First-principles data

formula; symmetry; case; method; remark; result
CH2CH2I adsorbed on Ir(111) precovered with 4.8 I per nm²; -; 1.03 nm² cell; RPBE//rev-vdW-DF2; the same calculation in rev-vdW-DF2 missed its lab check on clean surfaces; "reaction energy to form it from the gases CH4, HI and H2 2.88 eV; adsorption energy relative to that on the clean surface (positive = destabilized) 1.09 eV"
V_O near the SiO2/polar-face 4H-SiC interface (model 3); -; 0.6 Å into the amorphous SiO2 from interface 2, the C face, (000-1), of 4H-SiC against SiO2, at a site bonded to 1 C + 1 Si; HSE; "one site in one model; shallow levels aren't counted"; equilibrium defect charge for any Fermi-level position in the band gap of 4H-SiC 0.00 e
Mo((CH3)3CN)2Cl2 adsorbed on Mo(110) precovered with 9.1 CO per nm²; -; surface cell area 1.75 nm²; r2SCAN+rVV10//rev-vdW-DF2; "the same calculation in rev-vdW-DF2 missed its lab check on clean surfaces; the surface itself rearranges; the layer rearranges into a higher form than its reference, and a lower one may exist; it may split as it lands; a ligand has nearly left the adsorbed molecule"; chemisorption or physisorption energy (negative if bound) -3.12 eV
silicon (Si); #227; vacancy-type Frank partial with interstitial K at its core,, Burgers vector 1/3⟨111⟩, line along ⟨110⟩, fault plane (111), core structure: 5/7 ring, with every atom fourfold, one defect per 15.4 Å of line; HSE06 on r2SCAN geometries; the same calculation in r2SCAN missed its lab check; "defect–dislocation interaction energy, attraction counted as positive, Fermi energy 0.17 eV above the valence band edge 4.19 eV; defect–dislocation interaction energy, attraction counted as positive, Fermi energy 0.92 eV above the valence band edge 4.10 eV"